At the WC level, the Pd8Au(100) surface (I4/mmm, No. 139) (16.5 Å thick film) (remark: doubtful: it includes the strain energy of another functional's geometry) shows a surface energy σ of 2.0 J/m2.
According to HSE12, the (100) surface of SrIrBN (P4/nmm) (13.1 Å film) (remark: doubtful: it includes the strain energy of another functional's geometry) has a surface energy σ of 1.5 J/m2.
At the r²SCAN+rVV10 level, the MgLaZnIn2(100) surface (I-4m2, No. 119) (9.0 Å thick film) shows a surface energy σ of 1.2 J/m2.
At the HSE06 level, the double perovskite Sr2YSbO6(010) surface (8.8 Å thick film) shows a surface energy σ of 1.3 J/m2.
According to SevenNet-0 (machine-learned potential), the Ba2SrMg(110) surface (P4/mmm, No. 123) (18.3 Å thick film) has a surface energy σ of 0.1 J/m2.
At the HSEsol level, the AuBi(10-10) surface (P63/mmc, No. 194) (4.0 Å thick film) (remark: doubtful: it includes the strain energy of another functional's geometry) shows a surface energy σ of 0.3 J/m2.
At the r2SCAN level, the (100) surface of Sc4RuCo (I422) (15.6 Å film) shows a surface energy σ of 1.3 J/m2.
According to MACE-MPA-0 (machine-learned potential), the (100) surface of CaPdNiP2 (I-4m2) (6.0 Å film) has a surface energy σ of 1.0 J/m2.
According to PBEsol, the PdNiAu6(100) surface (I4/mmm, No. 139) (6.0 Å thick film) has a surface energy σ of 1.4 J/m2.
According to PET-OMAD-S (machine-learned potential), the Rh2Sn(110) surface (Pnma, No. 62) (5.0 Å thick film) has a surface energy σ of 1.6 J/m2.
At the SG4 level, the Y2Rh2Zn(010) surface (C2/c, No. 15) (5.3 Å thick film) (remark: doubtful: it includes the strain energy of another functional's geometry) shows a surface energy σ of 1.5 J/m2.
According to PET-OMat-S (machine-learned potential), the ScNiP(100) surface (Pnma, No. 62) (6.3 Å thick film) has a surface energy σ of 1.8 J/m2.
At the PBEsol level, the MoIr8(100) surface (I4/mmm, No. 139) (16.3 Å thick film) shows a surface energy σ of 3.4 J/m2.
At the SevenNet-0 (machine-learned potential) level, the CoNi3(11-20) surface (P-6m2, No. 187) (7.4 Å thick film) shows a surface energy σ of 2.1 J/m2.
At the SCAN+rVV10 level, the (010) surface of Ag2CuAl2 (Imm2) (3.8 Å film) (remark: doubtful: it includes the strain energy of another functional's geometry) shows a surface energy σ of 1.5 J/m2.
At the HSE06 level, the Hf2TaMoSi2(010) surface (Pmc21, No. 26) (16.5 Å thick film) (remark: doubtful: it includes the strain energy of another functional's geometry) shows a surface energy σ of 2.8 J/m2.
According to PBEsol, the (11-20) surface of B5P2AsSb2 (R3m) (6.9 Å film) has a surface energy σ of 1.4 J/m2.
According to HISS, the (110) surface of Rh4Al (I4/m) (12.6 Å film) (remark: doubtful: it includes the strain energy of another functional's geometry) has a surface energy σ of 2.5 J/m2.
At the PET-OMAD-S (machine-learned potential) level, the Zr4Zn2S(010) surface (C2/m, No. 12) (9.4 Å thick film) shows a surface energy σ of 1.7 J/m2.
According to PET-OMat-S (machine-learned potential), the RhSn2(101) surface (I4/mcm, No. 140) (4.2 Å thick film) has a surface energy σ of 0.8 J/m2.
According to HSE06, the PbClBr(110) surface (Pnma, No. 62) (7.8 Å thick film) has a surface energy σ of 0.1 J/m2.
At the AM05 level, the Sc5CO5(100) surface (C2/m, No. 12) (4.7 Å thick film) (remark: doubtful: it includes the strain energy of another functional's geometry) shows a surface energy σ of 2.6 J/m2.
At the BEEF-vdW level, the Co2Cu2Al(001) surface (I4/mmm, No. 139) (21.3 Å thick film) (remark: doubtful: it includes the strain energy of another functional's geometry) shows a surface energy σ of 1.4 J/m2.
At the MACE-MPA-0 (machine-learned potential) level, the ordered Mg0.5Zn0.5Ag(110) surface (Fm-3m, No. 225) (11.3 Å thick film) shows a surface energy σ of 0.8 J/m2.
According to SCAN+rVV10, the Mg2Rh3In(110) surface (P4/mmm, No. 123) (4.4 Å thick film) (remark: doubtful: it includes the strain energy of another functional's geometry) has a surface energy σ of 1.8 J/m2.
At the MACE-MPA-0 (machine-learned potential) level, the V4In2CN(10-10) surface (P-3m1, No. 164) (10.3 Å thick film) shows a surface energy σ of 1.9 J/m2.
According to PBEsol+SOC, the Mg4VO5(001) surface (I4/m, No. 87) (4.2 Å thick film) (remark: not the ground state; doubtful: it includes the strain energy of another functional's geometry) has a surface energy σ of 1.1 J/m2.
According to r²SCAN+rVV10, the Co2Fe(101) surface (I4/mcm, No. 140) (8.6 Å thick film) (remark: doubtful: it includes the strain energy of another functional's geometry) has a surface energy σ of 1.5 J/m2.
At the PBEsol level, the (110) surface of MgSc2Fe (P4/mmm) (6.6 Å film) shows a surface energy σ of 1.5 J/m2.
At the PBEsol level, the MgNi2Al(110) surface (P4/mmm, No. 123) (6.1 Å thick film) shows a surface energy σ of 1.6 J/m2.
According to vdW-DF-cx, the ZrNbW2N4(11-20) surface (P-6m2, No. 187) (5.9 Å thick film) (remark: doubtful: it includes the strain energy of another functional's geometry) has a surface energy σ of 2.5 J/m2.
At the MACE-MPA-0 (machine-learned potential) level, the CoNi2Si6(100) surface (C2/m, No. 12) (7.6 Å thick film) shows a surface energy σ of 1.3 J/m2.